Q: What does r2SCAN+D4 give for a neutral Te vacancy (site 2 of 4) in MgS2Te2Zn3 (space group P3m1) (48-atom cell, from the pure elements)?
A: The defect formation energy is 2.67 eV.

Q: What does GGA-PBEsol give for a neutral Fe vacancy (site 3 of 4) in Co5Fe11 (space group P4/mmm) (32-atom cell, Fe-rich)?
A: The defect formation energy is 1.88 eV.

Task: estimate the rev-vdW-DF2 result for a neutral W vacancy in MoW4 (space group I4/m) (25-atom cell, W-rich) (remark: doubtful: it includes the strain energy of another functional's geometry).
Answer: defect formation energy 3.36 eV

Q: What does GGA-PBEsol give for a neutral Ta-on-Ru antisite defect (site 2 of 3) in CuRu3Ta2Ti2 (space group R3m) (32-atom cell, from the pure elements) (remark: doubtful)?
A: The defect formation energy is 0.68 eV.

Q: What does GGA-PBEsol give for a neutral Sn vacancy (site 3 of 4) in GeSi5Sn4 (space group Imm2) (30-atom cell, from the pure elements)?
A: The defect formation energy is 2.88 eV.

Q: What does r2SCAN+rVV10 give for a neutral Ge-on-As antisite defect (next to 3 Ge) in As2BeGeNa2 (space group P3m1) (54-atom cell, from the pure elements) (remark: doubtful: it includes the strain energy of another functional's geometry)?
A: The defect formation energy is 1.35 eV.

Q: What does BEEF-vdW give for a neutral Zn interstitial in La2Pd3ZnGe4 (space group P-4m2) (30-atom cell, from the pure elements) (remark: doubtful: it includes the strain energy of another functional's geometry)?
A: The defect formation energy is 2.52 eV.

Q: What does DFT-LDA give for a neutral Te-on-Ni antisite defect (8-fold site) in Ni2Te3V (space group P21/m) (24-atom cell, from the pure elements) (remark: doubtful: it includes the strain energy of another functional's geometry)?
A: The defect formation energy is 1.73 eV.

Task: estimate the HSE result for a neutral Sb-on-Sn antisite defect in SbSc5Sn2 (space group I4/mcm) (32-atom cell, from the pure elements) (remark: doubtful: it includes the strain energy of another functional's geometry).
Answer: defect formation energy -0.53 eV

Q: What does r²SCAN give for a neutral Cr-on-Mn antisite defect in CeCr4Mn3O12 (space group Im-3) (40-atom cell, from the pure elements) (remark: not the ground state; doubtful: it includes the strain energy of another functional's geometry)?
A: The defect formation energy is 0.25 eV.

Task: estimate the HSE result for a neutral Ca vacancy in Ag2CaZn2 (space group I4/mmm) (25-atom cell, from the pure elements) (remark: doubtful: it includes the strain energy of another functional's geometry).
Answer: defect formation energy 2.60 eV

Task: estimate the SevenNet-0 (machine-learned potential) result for a neutral Ga vacancy (site 3 of 5) in As5Ga5InP (space group Pm) (24-atom cell, from the pure elements).
Answer: defect formation energy 2.19 eV

Q: What does r²SCAN give for a neutral Te vacancy in NiS2Te (space group R-3m) (28-atom cell, from the pure elements)?
A: The defect formation energy is -0.72 eV.

Q: What does GGA-PBEsol give for a neutral Ta self-interstitial in C2Sn2Ta3Ti (space group P3m1) (32-atom cell, from the pure elements)?
A: The defect formation energy is 6.81 eV.

Task: estimate the vdW-DF2 result for a neutral Te-on-Sn antisite defect (site 2 of 2) in Sn3Te4 (space group R-3m) (28-atom cell, Sn-rich) (remark: doubtful).
Answer: defect formation energy 0.98 eV

Task: estimate the SCAN result for a neutral Sn-on-Si antisite defect (site 4 of 4) in Ge2SiSn (space group P1) (32-atom cell, from the pure elements) (remark: doubtful: it includes the strain energy of another functional's geometry).
Answer: defect formation energy 0.10 eV